Relaxed structures from a DFT study of interstitial Zn at the Ga core of the 30° Shockley partial in GaSb (F-43m)

They can include metastable forms and reference structures, such as a clean host or a free molecule. Learned potentials proposed many of the starting structures, and made any amorphous part.

The defect in the dipole's cell (Ga288Sb288Zn, charge +2), relaxed in r2SCAN:
577
Lattice="23.1983 -21.2788 1.0439 21.9976 21.2788 -0.9209 0 0 17.3492" pbc="T T T"
Sb 13.515 10.179 -0.389
Ga 16.04 11.051 -0.252
Ga 31.073 11.065 -0.315
Sb 18.602 6.637 -0.201
Sb 26.128 6.621 -0.17
Ga 21.112 7.509 -0.168
Ga 28.622 7.506 -0.227
Sb 21.083 10.167 -0.183
Sb 28.588 10.159 -0.233
Ga 23.589 11.045 -0.179
Sb 16.069 13.717 -0.221
Ga 26.09 14.589 -0.173
Ga 18.67 3.982 -0.127
Ga 26.207 3.965 -0.109
Sb 23.591 13.704 -0.141
Ga 18.591 14.591 -0.15
Sb 26.12 17.247 -0.091
Sb 18.66 17.252 -0.055
Ga 21.18 18.153 -0.034
Sb 14.016 -0.481 0.15
Ga 16.459 0.45 0.059
Ga 23.831 0.429 0.05
Ga 14.036 -3.144 0.305
Ga 29.057 -3.072 0.268
Sb 31.694 -7.498 0.433
Sb 34.219 -3.875 0.432
Ga 11.609 -6.826 0.501
Ga 34.212 -6.563 0.532
Sb 11.626 -4.212 0.507
Sb 9.077 -7.58 0.636
Ga 6.607 -3.126 0.766
Ga 36.763 -3.058 0.929
Sb 6.651 -0.449 0.93
Ga 4.216 0.486 1.045
Sb 44.597 -0.457 1.185
Ga 42.12 0.447 1.256
Sb 4.567 3.126 1.305
Sb 36.953 -0.407 1.448
Ga 7.123 3.994 1.372
Sb 7.181 6.655 1.479
Ga 37.32 4.051 1.619
Sb 37.354 6.69 1.663
Ga 9.717 7.504 1.692
Sb 12.358 3.046 1.83
Sb 34.829 3.214 1.834
Ga 32.351 7.572 1.807
Sb 32.339 10.21 1.83
Ga 12.256 11.097 1.752
Ga 14.865 3.976 1.948
Sb 14.809 6.635 1.86
Sb 29.88 6.636 1.933
Sb 17.309 10.175 1.93
Ga 27.337 11.038 1.944
Sb 10.365 -0.673 2.003
Ga 29.958 3.979 1.967
Sb 22.371 6.625 2.009
Ga 17.326 7.515 1.952
Ga 24.873 7.502 1.998
Sb 24.839 10.159 1.986
Ga 19.824 11.05 1.983
Sb 19.84 13.711 2.023
Sb 27.329 13.691 1.977
Ga 22.348 14.595 2.038
Sb 32.544 -0.445 2.085
Ga 27.624 0.419 2.142
Sb 19.94 3.092 2.065
Sb 27.47 3.082 2.06
Ga 22.443 3.968 2.074
Sb 22.403 17.255 2.13
Ga 24.908 18.154 2.104
Sb 25.127 -0.452 2.213
Ga 20.094 0.441 2.241
Ga 22.766 -17.263 2.349
Sb 17.607 -0.449 2.288
Ga 12.733 0.439 2.263
Sb 20.262 -18.166 2.389
Sb 22.837 -14.607 2.436
Ga 25.348 -13.72 2.443
Ga 22.834 -6.641 2.443
Sb 22.771 -3.985 2.372
Ga 17.755 -3.103 2.396
Ga 25.276 -3.106 2.373
Ga 17.85 -13.711 2.5
Sb 17.855 -11.059 2.526
Sb 25.374 -11.061 2.476
Ga 20.354 -10.177 2.478
Ga 27.89 -10.18 2.522
Sb 20.331 -7.522 2.459
Sb 27.885 -7.519 2.494
Ga 15.315 -6.661 2.538
Sb 15.272 -4.006 2.483
Sb 30.368 -3.965 2.47
Ga 32.887 -3.037 2.549
Ga 30.401 -6.625 2.576
Ga 10.336 -3.262 2.613
Sb 32.942 -11.095 2.685
Ga 12.85 -10.22 2.664
Sb 12.835 -7.578 2.694
Sb 35.476 -7.501 2.738
Ga 7.823 -6.712 2.821
Ga 34.811 0.689 2.828
Sb 7.84 -4.068 2.881
Ga 38.008 -6.656 2.98
Ga 8.111 0.457 2.991
Sb 38.065 -3.991 3.075
Ga 40.612 -3.131 3.164
Sb 3.053 -0.456 3.217
Ga 0.582 0.459 3.287
Sb 40.89 -0.475 3.41
Sb 8.431 3.072 3.527
Ga 38.429 0.41 3.563
Sb 38.535 3.097 3.744
Ga 10.998 3.887 3.922
Sb 10.993 6.577 3.893
Ga 36.112 7.554 3.852
Sb 13.516 10.179 3.948
Ga 33.601 4.152 4.016
Sb 33.592 6.764 3.977
Ga 13.513 7.5 4.003
Ga 31.089 11.061 4.02
Sb 31.188 3.082 4.143
Sb 18.595 6.63 4.138
Ga 28.63 7.519 4.105
Sb 28.594 10.171 4.103
Ga 16.037 11.058 4.086
Sb 16.059 13.726 4.12
Sb 16.148 3.09 4.16
Ga 18.663 3.973 4.213
Ga 26.208 3.967 4.218
Sb 26.137 6.625 4.164
Ga 21.106 7.506 4.17
Sb 21.084 10.166 4.153
Ga 23.59 11.048 4.158
Sb 23.602 13.709 4.194
Ga 18.582 14.593 4.193
Ga 26.105 14.596 4.163
Sb 26.157 17.257 4.243
Ga 31.307 0.399 4.277
Sb 23.713 3.088 4.252
Sb 18.642 17.254 4.295
Ga 21.159 18.151 4.311
Sb 28.822 -0.453 4.372
Sb 21.388 -0.449 4.396
Ga 16.29 0.445 4.427
Ga 23.874 0.434 4.369
Sb 24 -18.157 4.513
Ga 26.522 -17.256 4.524
Ga 21.51 -3.103 4.53
Sb 13.789 -0.475 4.543
Ga 19.023 -17.268 4.575
Sb 26.598 -14.6 4.617
Ga 21.587 -13.721 4.612
Sb 21.604 -11.063 4.644
Ga 24.111 -10.18 4.641
Sb 24.094 -7.522 4.621
Ga 19.078 -6.646 4.629
Ga 26.606 -6.646 4.647
Sb 19.018 -3.991 4.563
Sb 26.55 -3.989 4.565
Ga 14.009 -3.125 4.646
Ga 29.061 -3.097 4.601
Sb 19.087 -14.611 4.653
Ga 29.122 -13.72 4.681
Sb 29.159 -11.056 4.704
Ga 16.606 -10.184 4.705
Sb 16.583 -7.533 4.692
Sb 14.119 -11.089 4.798
Ga 31.685 -10.175 4.827
Sb 31.701 -7.498 4.769
Ga 11.547 -6.65 4.847
Sb 34.256 -3.892 4.776
Ga 34.224 -6.575 4.874
Sb 11.522 -3.98 4.859
Sb 9.07 -7.57 4.974
Ga 6.668 -3.141 5.097
Sb 6.917 -0.474 5.208
Ga 36.817 -3.094 5.255
Ga 4.418 0.457 5.336
Ga 34.899 0.7 5.321
Sb 44.518 -0.458 5.554
Ga 42.042 0.45 5.641
Sb 4.595 3.115 5.631
Sb 37.192 -0.475 5.733
Ga 7.138 3.985 5.691
Sb 7.192 6.649 5.804
Ga 37.348 4.067 5.932
Sb 37.367 6.702 6.003
Ga 9.724 7.502 6.022
Sb 34.874 3.218 6.108
Ga 12.257 11.093 6.091
Sb 12.319 3.028 6.187
Sb 14.796 6.618 6.202
Ga 32.351 7.572 6.178
Sb 32.338 10.21 6.18
Ga 14.845 3.952 6.292
Ga 29.936 3.981 6.3
Sb 22.373 6.626 6.344
Sb 29.877 6.638 6.268
Ga 17.317 7.505 6.29
Ga 24.874 7.501 6.331
Sb 17.305 10.168 6.264
Sb 24.838 10.157 6.322
Ga 19.822 11.044 6.318
Ga 27.335 11.034 6.283
Sb 27.323 13.686 6.322
Sb 32.719 -0.396 6.416
Sb 19.945 3.093 6.4
Sb 27.453 3.087 6.4
Ga 22.446 3.97 6.409
Sb 19.843 13.705 6.355
Ga 22.352 14.594 6.37
Ga 24.918 18.16 6.427
Ga 20.119 0.441 6.537
Ga 27.583 0.431 6.533
Sb 22.413 17.254 6.457
Sb 17.64 -0.454 6.559
Sb 25.1 -0.455 6.569
Sb 20.25 -18.164 6.732
Ga 22.757 -17.26 6.691
Sb 22.769 -3.986 6.714
Ga 17.756 -3.108 6.72
Ga 25.273 -3.107 6.713
Sb 22.832 -14.604 6.776
Ga 17.859 -13.702 6.834
Ga 25.342 -13.713 6.783
Sb 25.374 -11.055 6.814
Ga 20.357 -10.174 6.818
Sb 20.33 -7.52 6.803
Sb 27.891 -7.513 6.831
Ga 22.833 -6.641 6.784
Sb 15.275 -4.011 6.802
Sb 30.377 -3.957 6.807
Ga 12.567 0.424 6.763
Sb 17.858 -11.053 6.867
Ga 27.892 -10.174 6.861
Ga 15.321 -6.666 6.863
Ga 30.411 -6.623 6.91
Ga 32.896 -3.031 6.858
Sb 32.944 -11.098 7.021
Ga 12.849 -10.225 6.964
Sb 12.838 -7.584 6.958
Sb 35.476 -7.507 7.083
Ga 10.306 -3.257 7.137
Ga 7.817 -6.722 7.167
Ga 38.004 -6.659 7.333
Sb 7.816 -4.082 7.256
Sb 38.053 -3.994 7.445
Ga 40.593 -3.12 7.517
Sb 3.109 -0.448 7.479
Ga 7.939 0.483 7.496
Ga 0.633 0.46 7.567
Sb 10.289 -0.665 7.75
Sb 40.79 -0.457 7.805
Sb 8.393 3.094 7.884
Ga 38.308 0.475 7.968
Sb 38.517 3.137 8.095
Sb 10.983 6.583 8.235
Ga 36.108 7.568 8.189
Ga 10.976 3.898 8.272
Ga 33.631 4.031 8.315
Sb 33.619 6.681 8.31
Ga 13.508 7.498 8.342
Sb 13.517 10.175 8.285
Ga 28.622 7.504 8.445
Sb 28.589 10.157 8.44
Ga 16.041 11.048 8.423
Ga 31.074 11.062 8.359
Ga 31.385 0.474 8.545
Sb 16.167 3.088 8.495
Sb 31.172 3.12 8.48
Ga 18.67 3.982 8.547
Sb 18.601 6.637 8.473
Sb 26.127 6.623 8.503
Ga 21.112 7.509 8.506
Sb 21.083 10.167 8.491
Ga 23.589 11.045 8.495
Sb 16.071 13.714 8.455
Sb 23.591 13.704 8.534
Ga 18.592 14.591 8.525
Ga 26.09 14.59 8.501
Sb 23.705 3.085 8.592
Ga 26.199 3.968 8.565
Sb 26.12 17.248 8.584
Sb 18.662 17.252 8.62
Ga 21.181 18.153 8.642
Sb 21.339 -0.449 8.744
Sb 28.897 -0.445 8.686
Ga 16.459 0.45 8.733
Ga 23.83 0.43 8.72
Sb 24.01 -18.157 8.842
Ga 26.531 -17.259 8.849
Sb 14.015 -0.481 8.824
Ga 19.02 -17.266 8.92
Sb 26.603 -14.602 8.945
Sb 19.004 -3.986 8.902
Sb 26.556 -3.983 8.902
Ga 21.499 -3.103 8.868
Ga 29.068 -3.095 8.938
Sb 19.084 -14.608 8.993
Ga 21.585 -13.72 8.953
Ga 29.129 -13.731 9.011
Sb 21.607 -11.062 8.982
Sb 29.16 -11.064 9.039
Ga 16.595 -10.184 9.044
Ga 24.114 -10.178 8.98
Sb 16.568 -7.531 9.033
Sb 24.101 -7.52 8.958
Ga 19.064 -6.642 8.969
Ga 26.612 -6.641 8.984
Ga 14.036 -3.144 8.979
Sb 14.097 -11.062 9.136
Sb 31.694 -7.503 9.109
Sb 34.23 -3.886 9.112
Ga 31.684 -10.18 9.163
Ga 11.609 -6.828 9.175
Ga 34.213 -6.572 9.211
Sb 11.626 -4.213 9.181
Sb 9.077 -7.583 9.31
Ga 6.607 -3.126 9.441
Ga 36.774 -3.051 9.605
Sb 6.651 -0.448 9.605
Ga 4.215 0.486 9.72
Sb 44.603 -0.458 9.862
Ga 42.127 0.446 9.935
Sb 4.567 3.126 9.98
Ga 7.122 3.994 10.047
Sb 36.958 -0.407 10.09
Sb 7.18 6.654 10.154
Ga 37.322 4.057 10.3
Sb 37.357 6.694 10.34
Ga 9.717 7.502 10.367
Ga 12.257 11.09 10.426
Sb 12.358 3.046 10.505
Sb 34.834 3.229 10.501
Sb 14.809 6.634 10.536
Ga 32.356 7.567 10.482
Sb 32.339 10.206 10.504
Ga 14.865 3.975 10.623
Sb 29.881 6.638 10.606
Ga 17.326 7.514 10.628
Sb 17.309 10.174 10.606
Ga 27.337 11.039 10.617
Sb 10.365 -0.673 10.678
Sb 19.94 3.092 10.739
Sb 27.458 3.088 10.738
Ga 29.941 3.983 10.674
Sb 22.37 6.625 10.684
Ga 24.873 7.502 10.674
Sb 24.839 10.158 10.66
Ga 19.824 11.049 10.657
Sb 19.84 13.71 10.697
Sb 27.329 13.691 10.651
Ga 22.349 14.594 10.713
Sb 32.523 -0.441 10.77
Ga 27.614 0.432 10.844
Ga 22.443 3.969 10.751
Sb 22.404 17.254 10.806
Ga 24.909 18.154 10.779
Sb 25.123 -0.453 10.884
Ga 12.733 0.439 10.937
Ga 20.095 0.441 10.915
Ga 22.766 -17.263 11.025
Sb 22.772 -3.985 11.046
Sb 17.607 -0.449 10.962
Sb 20.264 -18.166 11.065
Sb 22.837 -14.608 11.111
Ga 25.348 -13.721 11.118
Sb 20.332 -7.521 11.134
Ga 22.834 -6.64 11.118
Ga 17.755 -3.103 11.071
Ga 25.275 -3.106 11.051
Ga 17.851 -13.707 11.175
Sb 17.856 -11.057 11.201
Sb 25.373 -11.062 11.151
Ga 20.355 -10.175 11.152
Ga 27.888 -10.183 11.196
Sb 27.881 -7.523 11.17
Ga 15.315 -6.662 11.213
Sb 15.272 -4.006 11.157
Sb 30.352 -3.977 11.152
Ga 32.862 -3.058 11.204
Ga 12.849 -10.221 11.339
Ga 30.397 -6.638 11.252
Ga 10.336 -3.262 11.287
Ga 34.817 0.705 11.265
Sb 32.941 -11.097 11.361
Sb 12.834 -7.578 11.368
Sb 35.479 -7.51 11.412
Ga 7.823 -6.712 11.494
Sb 7.84 -4.069 11.555
Ga 38.009 -6.66 11.656
Ga 8.111 0.457 11.666
Sb 38.066 -3.996 11.751
Ga 40.612 -3.132 11.838
Sb 3.054 -0.456 11.893
Ga 0.583 0.458 11.964
Sb 40.887 -0.476 12.084
Ga 38.416 0.39 12.206
Sb 8.431 3.072 12.202
Sb 38.535 3.082 12.417
Ga 36.111 7.556 12.527
Ga 10.998 3.886 12.597
Sb 10.993 6.576 12.568
Sb 13.516 10.178 12.624
Ga 33.612 4.155 12.661
Sb 33.591 6.768 12.66
Ga 13.514 7.499 12.678
Ga 31.089 11.062 12.693
Sb 16.149 3.09 12.834
Sb 31.191 3.098 12.831
Sb 18.596 6.63 12.813
Sb 26.137 6.624 12.84
Ga 21.107 7.506 12.845
Ga 28.629 7.522 12.781
Sb 21.084 10.165 12.828
Sb 28.594 10.173 12.776
Ga 23.591 11.047 12.832
Ga 16.037 11.056 12.762
Sb 16.059 13.725 12.796
Ga 26.105 14.595 12.837
Ga 31.263 0.417 12.926
Sb 23.713 3.088 12.929
Ga 18.664 3.972 12.889
Ga 26.208 3.966 12.909
Sb 23.602 13.708 12.869
Ga 18.582 14.591 12.868
Sb 26.157 17.257 12.918
Ga 23.875 0.434 13.048
Sb 18.642 17.252 12.968
Ga 21.158 18.151 12.985
Sb 28.796 -0.452 13.068
Sb 21.389 -0.449 13.07
Ga 16.292 0.445 13.102
Sb 24 -18.158 13.189
Ga 19.018 -17.272 13.249
Ga 26.522 -17.256 13.199
Sb 19.019 -3.991 13.237
Sb 26.546 -3.99 13.243
Ga 21.511 -3.103 13.205
Sb 13.79 -0.475 13.218
Sb 19.086 -14.614 13.326
Sb 26.598 -14.6 13.292
Ga 21.585 -13.723 13.286
Sb 21.603 -11.064 13.319
Ga 24.11 -10.181 13.316
Sb 24.093 -7.524 13.296
Ga 19.078 -6.646 13.304
Ga 26.604 -6.647 13.324
Ga 14.01 -3.124 13.32
Ga 29.054 -3.096 13.286
Ga 29.122 -13.72 13.356
Sb 29.158 -11.057 13.379
Ga 16.606 -10.183 13.38
Sb 16.584 -7.533 13.367
Sb 31.699 -7.5 13.446
Sb 34.248 -3.894 13.437
Sb 14.119 -11.088 13.473
Ga 31.684 -10.176 13.502
Ga 11.547 -6.649 13.521
Ga 34.222 -6.576 13.54
Sb 11.522 -3.979 13.534
Sb 9.07 -7.569 13.648
Ga 6.669 -3.141 13.772
Ga 34.854 0.664 13.766
Ga 36.81 -3.086 13.921
Sb 6.917 -0.475 13.883
Ga 4.419 0.457 14.011
Sb 44.514 -0.459 14.229
Ga 42.036 0.449 14.312
Sb 4.595 3.115 14.307
Sb 37.154 -0.462 14.384
Ga 7.138 3.986 14.366
Sb 7.192 6.65 14.479
Ga 37.331 4.046 14.598
Sb 37.36 6.686 14.673
Ga 9.724 7.503 14.697
Sb 34.857 3.176 14.768
Ga 12.256 11.097 14.765
Sb 12.319 3.028 14.862
Sb 14.796 6.619 14.878
Sb 29.874 6.645 14.943
Ga 32.345 7.583 14.85
Sb 17.306 10.167 14.939
Sb 32.337 10.218 14.855
Sb 32.704 -0.386 15.035
Ga 14.845 3.952 14.967
Ga 29.949 3.992 15.002
Sb 22.374 6.625 15.019
Ga 17.317 7.504 14.965
Ga 24.876 7.501 15.008
Sb 24.838 10.157 14.997
Ga 19.822 11.043 14.993
Ga 27.336 11.034 14.958
Sb 19.843 13.705 15.03
Sb 27.324 13.686 14.996
Ga 22.352 14.593 15.044
Sb 19.946 3.093 15.075
Sb 27.464 3.081 15.081
Ga 22.447 3.969 15.087
Sb 22.412 17.254 15.131
Ga 24.918 18.159 15.102
Sb 17.641 -0.453 15.234
Sb 25.095 -0.454 15.248
Ga 20.122 0.442 15.213
Ga 27.582 0.421 15.253
Sb 20.248 -18.165 15.406
Ga 22.755 -17.262 15.366
Sb 22.768 -3.987 15.389
Ga 17.757 -3.107 15.395
Ga 25.271 -3.107 15.394
Ga 12.568 0.424 15.437
Sb 22.831 -14.606 15.45
Ga 17.853 -13.711 15.507
Ga 25.341 -13.713 15.458
Sb 17.855 -11.059 15.541
Sb 25.374 -11.055 15.489
Ga 20.354 -10.178 15.493
Ga 27.891 -10.173 15.536
Sb 20.328 -7.523 15.478
Sb 27.891 -7.512 15.506
Ga 15.322 -6.664 15.537
Ga 22.831 -6.643 15.46
Sb 15.275 -4.01 15.476
Sb 30.374 -3.948 15.489
Ga 32.892 -3.014 15.509
Ga 12.85 -10.222 15.639
Sb 12.838 -7.581 15.633
Ga 30.41 -6.614 15.584
Sb 32.943 -11.096 15.696
Sb 35.473 -7.503 15.754
Ga 7.817 -6.722 15.842
Ga 10.307 -3.257 15.812
Sb 7.817 -4.082 15.931
Ga 38.001 -6.655 16.006
Sb 38.046 -3.988 16.114
Ga 40.589 -3.126 16.188
Sb 3.108 -0.449 16.154
Ga 0.631 0.459 16.241
Ga 7.939 0.483 16.17
Sb 10.29 -0.665 16.424
Sb 40.782 -0.463 16.475
Ga 38.298 0.468 16.632
Sb 8.393 3.095 16.559
Sb 38.509 3.131 16.764
Ga 10.977 3.899 16.947
Sb 10.983 6.584 16.909
Ga 36.121 7.578 16.859
Ga 33.596 4.072 16.984
Sb 33.628 6.713 16.982
Ga 13.508 7.501 17.016
Ga 34.62 0.867 17.091
Sb 31.181 3.081 17.147
Zn 31.399 0.468 17.201
Sb 16.167 3.088 17.17
Sb 23.709 3.084 17.268
Sb 21.338 -0.448 17.421
Sb 28.943 -0.433 17.368
Sb 24.011 -18.158 17.516
Ga 26.531 -17.259 17.524
Ga 21.5 -3.102 17.544
Ga 19.017 -17.27 17.593
Sb 26.603 -14.602 17.62
Ga 21.582 -13.724 17.627
Sb 24.098 -7.524 17.633
Ga 19.066 -6.641 17.644
Sb 19.005 -3.985 17.577
Sb 26.557 -3.988 17.578
Sb 19.08 -14.612 17.666
Ga 29.129 -13.729 17.686
Sb 21.605 -11.066 17.657
Sb 29.161 -11.062 17.714
Ga 16.6 -10.18 17.717
Ga 24.111 -10.181 17.655
Sb 16.57 -7.528 17.708
Ga 26.609 -6.643 17.659
Sb 14.102 -11.055 17.81
Ga 31.684 -10.176 17.837
